## nickel disilicide [Fm-3m], Ni randomly substituted for Si, 12.1 per 100 lattice sites, or 18% of the Si sites, atoms at rest, averaged over directions
r²SCAN + Kubo-Greenwood on PBEsol geometries results
remark: not checked against measurements
ρ_0: 68.8 μΩ cm
specific residual resistivity of the defects ρ_0/c: 5.7 μΩ cm per % of sites